HSE06 on r2SCAN geometries gives an O atom (bonded to 1 In and 2 Ga; 3.60 Å from the defect) at interstitial H (charge -1; as H on metal; nearest metals Ga at 1.7 Å, In at 1.9 Å, Ga at 3.0 Å, Ga at 3.3 Å and In at 3.3 Å) in amorphous In-Ga oxide (In:Ga = 1:2) (remark: such values missed their lab check; a learned potential made the glass; usually not the lowest form at this charge) a quadrupole coupling C_Q of ¹⁷O of 4.63 MHz. LAK on r2SCAN geometries gives an O atom (bonded to 2 In and 2 Zn at 1.99 to 2.32 Å) in amorphous In-Zn-O with In:Zn = 2:1 (pristine structure from quench run 8) (remark: such values missed their lab check; a learned potential made the glass) a quadrupole coupling C_Q of ¹⁷O of 2.10 MHz. r2SCAN predicts that an O atom (bonded to 3 Ga; 2.43 Å from the defect) at an O vacancy holding one H (charge -1; as H on metal; the missing O was bonded to 3 Ga; nearest metals Ga at 1.8 Å, Ga at 1.8 Å, Ga at 2.6 Å, Ga at 3.4 Å and Ga at 3.5 Å) in amorphous In-Ga-O with In:Ga = 1:5 (remark: such values missed their lab check; a learned potential made the glass; metals trap two of the electrons, and in HSE06 such forms are almost never as stable as charge +1; includes a lasting rearrangement of the glass; the sign means little, as η is near 1) has a quadrupole coupling C_Q of ¹⁷O of 3.51 MHz and a field-gradient asymmetry η of 0.95. r2SCAN predicts that an O atom (bonded to 3 In and 1 Ga; to 2 In and 1 Ga without the defect; 2.87 Å from the defect) at interstitial H (charge +1; as a hydroxyl; nearest metals Zn at 2.2 Å, Zn at 2.4 Å, In at 2.6 Å, Zn at 2.6 Å and Ga at 2.9 Å) in amorphous InGaZnO_x (In/Ga/Zn molar ratio 1/3/2) (remark: such values missed their lab check; a learned potential made the glass) has a quadrupole coupling C_Q of ¹⁷O of -3.27 MHz and a field-gradient asymmetry η of 0.83.